| Crystal | Symmetry | Case | Functional | ρ(300 K) [μΩ-cm] |
|---|---|---|---|---|
| ZnLaRu₂Ge₂ | P4mm | constrained to the MgLaRu₂Ge₂ lattice | GGA-PBEsol | 88.1 |
| Y3AgAl3Si2 | P-62m | - | r²SCAN | 52.8 |
| Mg₃Sr | Fm3̄m | - | GGA-PBEsol | 26.2 |
| BaNi₂Si | R3̄m | - | GGA-PBEsol | 19.0 |